Computed values

hybrid DFT (HSE06) run on AlN, vacancy-Y pair (V_Al–Y_Al), charge -1, spin 1, about Cs symmetry, nucleus: Al with 4 N at 1.87 to 1.89 Å, 1.88 Å from the atom with the most spin, mean of 2 alike (remark: the isotropic part lacks core polarization) finished: smallest-magnitude principal value of the ²⁷Al hyperfine tensor = -9.98 MHz, aluminum-27 A-tensor principal value ranked second by magnitude = -12.2 MHz, principal ²⁷Al hyperfine coupling of largest magnitude = -12.6 MHz